First-principles data

an O vacancy near the interface of amorphous La2O3 on amorphous SiO2 (4.1 Å into the amorphous La2O3 from interface 1, at a site bonded to 4 La) was studied in HSE06 (remark: one site in one model; a nearby site is lower; a lower state of another sort isn't counted; a lower structure may be missing; this method missed its lab check; includes rebonding), where its charge transition level above the a-La2O3 VBM for +2 → +1, at the fixed geometry of the initial charge state equals 4.70 eV, its lattice relaxation energy following the vertical +2 → +1 transition equals 1.43 eV, its charge transition level above the a-La2O3 VBM for +1 → +2, at the fixed geometry of the initial charge state equals 2.58 eV, its lattice relaxation energy following the vertical +1 → +2 transition equals 0.70 eV and its configuration-coordinate difference ΔQ between the +2 and +1 charge states equals 16.6 amu^½ Å.
Within r²SCAN+rVV10, the reaction O-Zr(NEtMe)3* → O-Zr(NEtMe)(NMeCHMe)* + HNEtMe (hydrogen transfer between ligands; following O-H* + Zr(NEtMe)4 → O-Zr(NEtMe)3* + HNEtMe; the grafted Zr is bonded to one O and one OH of the surface) on α-cristobalite SiO2(101) at a hydroxyl coverage of 4.9 nm⁻² (one OH per silanol Si) (1.63 nm² surface cell) is found to have a TS bond length of the new H-N bond of 1.34 angstrom, a TS bond length of the new Zr-C bond of 2.38 angstrom, a TS bond length of the scissile C-H bond of 1.46 angstrom, a TS bond length of the scissile Zr-N bond of 2.25 angstrom and a lower limit on νi of the TS imaginary mode of 1367 1/cm.
An O atom (neighbours Ga at 1.84 Å (which has 3 O), Ga at 1.85 Å (4 O), Zn at 2.13 Å (4 O); 3.4 Å from the defect) at an O vacancy holding one H (charge 0; as H on metal; the missing O was bonded to 2 Ga and 1 Zn; nearest metals Zn at 1.6 Å, Ga at 1.9 Å, Ga at 2.7 Å, Zn at 2.8 Å and Zn at 3.6 Å) in a-InGaZnO4 (low density, 5.24 g/cc) was studied in LAK on r²SCAN geometries (remark: a learned potential made the glass; this form is never the stable one in HSE06), where its site-projected s spin magnetisation (PAW sphere) equals 0.005 electrons and its np↑ − np↓ within the atomic PAW sphere equals 0.061 electrons.
Bromine replacing oxygen (Br_O) in ordered Hf0.5Zr0.5O2 (space group P21, #4) (ordered alloy, substitution at a 2a site surrounded by 2 zirconium, 1 hafnium and 1 oxygen atoms, on average 2.21 Å away) was studied in HSE06 (remark: the carriers may be the host's own; the host's gap may be too narrow; this method missed its lab check), where its E(0/+) - E_VBM equals 5.00 eV and its E_CBM - E(0/+) equals 0.74 eV.
Arsenic replacing oxygen (As_O) in monoclinic zirconium oxide (space group P21/c, #14) (3-coordinate O site, mean O–Zr bond length 2.09 Å, spin-only moments 0 μB (charge +1) and 1 μB (charge 0), charge +1 in a higher-lying local minimum) was studied in HISS (remark: it has rearranged away from the named sites; a lower electronic state was found; one charge is never the lowest (negative U); the host also self-traps holes; such values missed their lab check), where its vertical luminescence energy for valence-band hole capture, initial defect charge 0 equals 2.39 eV and its vertical photoionisation energy for hole release from charge state +1 equals 5.95 eV.
grain-boundary diffusion of Ti along the (10-12)[1-210] symmetric tilt boundary of hcp Ru was studied in RPBE (remark: the same calculation in r2SCAN missed its lab check), where its ΔE_sub of Ti relative to the most stable Ti state there equals 0.00 eV, its relative energy of the substitutional Ti–vacancy pair on Ru sites, referenced to the most stable Ti state there equals 1.36 eV and its Ti interstitial(cy) energy relative to the Ti ground-state configuration there equals 3.52 eV.
interstitial hydrogen in amorphous indium zinc oxide (In:Zn = 5:1) (Fermi level at the conduction band edge, relative to ½H2) was studied in HSE06 (remark: a learned potential made the glass; the activation energy is too high, to judge by measurements; some of HISS's saddles weren't converged), where its standard deviation over samples of the lowest formation energy plus long-range migration barrier, charge +1 equals 0.08 eV.
Within LAK on r²SCAN geometries, Te-doped InSb (F-43m, 2.3×10²⁰ cm⁻³, 1.56% of Sb sites substituted) (periodic doping, neutral charge state, lattice vectors held at pristine r2SCAN+rVV10 values, SOC off) (remark: the same calculation in HSE06 missed its lab check) is found to have a theoretical energy gap change of the dopant-free host with an equal number of excess electrons in a homogeneous neutralizing background of -0.003 eV.